Computed values

[HSE06 on r²SCAN+rVV10 geometries] rutile TiO2 with 1 Sr for Ti and 2 F for O in 8 formula units, lowest arrangement found, stress-free, space group Imm2 (remark: not checked against measurements): calculated band gap = 4.2 eV
[DFT (LDA)] antipolar orthorhombic (Pbca) Hf0.5Zr0.5O2 with Sc on 6.25% of the cation sites and compensating vacancies on 1.56% of the O sites, clamped to the polar phase's (111) plane at -2% biaxial strain, in its own lowest orientation, one quasi-random Hf15Zr15Sc2O63 cell (remark: not checked against measurements): calculated band gap (counting any defect levels) = 3.5 eV
[r²SCAN+rVV10] Si+Sn co-substituted HfO2 with the tetragonal P42/nmc structure (cation-site fractions: 3.12% Si, 3.12% Sn), fully relaxed, single Hf30SiSnO64 SQS (remark: not checked against measurements; the tetragonal cell is distorted, and is tetragonal only on average): calculated band gap (counting any defect levels) = 4.7 eV
[DFT (LDA)] monoclinic (P21/c) ZrO2 with Ba on 6.25% of the cation sites and compensating vacancies on 3.12% of the O sites, clamped to the polar phase's (001) plane at +2% biaxial strain, in its own lowest orientation, one quasi-random Zr30Ba2O62 cell (remark: not checked against measurements): calculated band gap (counting any defect levels) = 3.6 eV
[HSE06 on r²SCAN+rVV10 geometries] Ce-substituted ZrO2 with the tetragonal P42/nmc structure and an Ce cation fraction of 6.25%, epitaxially strained to the (001) plane of the polar phase at 0% biaxial strain, in its own lowest-energy orientation, single Zr30Ce2O64 SQS (remark: not checked against measurements): calculated band gap (counting any defect levels) = 4.3 eV
[DFT (LDA)] wurtzite AlN alloyed with Lu at 8.33% of the cation sites, (0001) thin film under -2% biaxial strain, one quasirandom Al44Lu4N48 supercell (remark: the same calculation in HSE06 missed its lab check): calculated band gap (counting any defect levels) = 4.1 eV
[HSE06 on r²SCAN+rVV10 geometries] polar orthorhombic (Pca21) HfO2 with Er on 6.25% of the cation sites and compensating vacancies on 1.56% of the O sites, stress-free, one quasi-random Hf30Er2O63 cell, uniform polarization reversal with the polar and spacer layers swapping roles (remark: another path to the same state is lower; 4f levels left out): calculated band gap (at the transition state) = 5.1 eV
[r²SCAN+rVV10] antipolar Pbca phase of Hf0.5Zr0.5O2 with Y substituted on 6.25% of the cation sites and 1.56% of the O sites vacant for charge compensation, epitaxially strained to the (001) plane of the polar phase at -1% biaxial strain, in its own lowest-energy orientation, single Hf15Zr15Y2O63 SQS (remark: not checked against measurements): calculated band gap (counting any defect levels) = 3.9 eV